Simulation summary

* PrBi<sub>2</sub>O<sub>4</sub>Cl (space group P4/mmm), (0 0 1)-oriented surface, same orientation, cut at a different position: r²SCAN+rVV10 (remark: may be polar) specific surface energy 1.1 J/m²
* CuAuGa2Al2 (space group P4mm), (201) surface: r²SCAN specific surface energy 1.2 J/m²
* LaCuS<sub>2</sub> (space group P3m1), (11-20)-oriented surface: r²SCAN specific surface energy 0.5 J/m²
* NdMn<sub>2</sub>SnSi (space group I4mm), (1 0 2)-oriented surface: r²SCAN specific surface energy 1.1 J/m²
* FeSi (space group P2<sub>1</sub>/c), (1 0 0)-oriented surface: r²SCAN specific surface energy 1.8 J/m²
* ScNi<sub>4</sub>Si<sub>2</sub> (space group P4<sub>2</sub>/mnm), (3 0 1)-oriented surface, NSP calculation: r²SCAN specific surface energy 2.1 J/m²
* NiSnSb<sub>2</sub> (space group Immm), (0 1 1)-oriented surface, NSP calculation: r²SCAN specific surface energy 0.6 J/m²
* MgSb<sub>2</sub>S<sub>4</sub> (space group Pbam), (3 1 0)-oriented surface: r²SCAN+rVV10 (remark: perhaps lowered by a distortion) specific surface energy 0.2 J/m²
* Zr9CoPd9Pb8Bi (space group P31m), (10-11) surface: r²SCAN specific surface energy 1.5 J/m²
* Ti2Mo2C3 (space group C2/m), (101) surface: r²SCAN specific surface energy 2.2 J/m²
* PrH<sub>3</sub> (space group Pnnm), (1 0 0)-oriented surface: r²SCAN specific surface energy 0.9 J/m²
* Mn<sub>2</sub>CoZn (space group P4<sub>2</sub>/mnm), (2 1 0)-oriented surface: r²SCAN specific surface energy 1.8 J/m²
* Li<sub>2</sub>Ca<sub>2</sub>NdYF<sub>12</sub> (space group P1), (0 0 1)-oriented surface: r²SCAN specific surface energy 0.7 J/m²
* SiO<sub>2</sub> (space group Cmc2<sub>1</sub>), (1 1 0)-oriented surface: r²SCAN+rVV10 specific surface energy 1.6 J/m²; vs experiment: SiO2 (amorphous): mean surface energy = 0.26 J/m² (siloxane (Si-O-Si) surface)
* Zn<sub>7</sub>Al<sub>2</sub>Sn<sub>2</sub>GeTe<sub>8</sub> (space group P-4m2), (0 0 1)-oriented surface: r²SCAN+rVV10 (remark: may be polar) specific surface energy 1.2 J/m²
* Na2RuTaO6 (space group P21/c), (100) surface: r²SCAN (remark: may be polar) specific surface energy 1.2 J/m²
* La<sub>5</sub>Ru<sub>2</sub>Bi (space group I4/mcm), (1 0 3)-oriented surface: r²SCAN specific surface energy 0.7 J/m²
* ZrTiMn<sub>2</sub> (space group Fm-3m), (1 1 0)-oriented surface: r²SCAN specific surface energy 1.5 J/m²
* Mn<sub>3</sub>Al<sub>10</sub> (space group P6<sub>3</sub>/mmc), (10-13)-oriented surface: r²SCAN specific surface energy 1.5 J/m²
* MgAl<sub>2</sub>(CN<sub>2</sub>)<sub>4</sub> (space group R-3m), (12-32)-oriented surface: r²SCAN+rVV10 (remark: perhaps lowered by a distortion) specific surface energy 0.7 J/m²
* Zr<sub>3</sub>O (space group R-3c), (01-12)-oriented surface: r²SCAN specific surface energy 2.0 J/m²
* MnGa (space group Pmma), (2 1 1)-oriented surface: r²SCAN specific surface energy 1.2 J/m²
* La2CuAlO6 (space group P21/c), (21-1) surface: r²SCAN+U specific surface energy 1.3 J/m²
* SiF4 (space group I-43m), (211) surface: r²SCAN+rVV10 specific surface energy 0.1 J/m²
* Be<sub>4</sub>BP (space group Pnma), (0 0 1)-oriented surface: r²SCAN specific surface energy 1.1 J/m²
* MgAl<sub>2</sub>Se<sub>4</sub> (space group P-42m), (1 0 0)-oriented surface: r²SCAN+rVV10 (remark: may be polar) specific surface energy 1.3 J/m²
* NiTeO<sub>4</sub> (space group P2<sub>1</sub>/c), (0 1 1)-oriented surface: r²SCAN+U specific surface energy 1.1 J/m²
* Cs<sub>8</sub>MoAs<sub>14</sub>O<sub>4</sub> (space group C2), (1 1 -2)-oriented surface: r²SCAN+rVV10 specific surface energy 0.2 J/m²
* Hf<sub>4</sub>Ir<sub>3</sub>Cu (space group Pm), (1 1 -2)-oriented surface: r²SCAN specific surface energy 1.9 J/m²
* FeAsTe (space group P21/c), (100) surface: r²SCAN specific surface energy 0.3 J/m²
* MoMn<sub>4</sub>C<sub>2</sub> (space group P2<sub>1</sub>), (2 1 -1)-oriented surface: r²SCAN specific surface energy 2.2 J/m²
* Na4CdO3 (space group P-1), (100) surface: r²SCAN+rVV10 specific surface energy 0.7 J/m²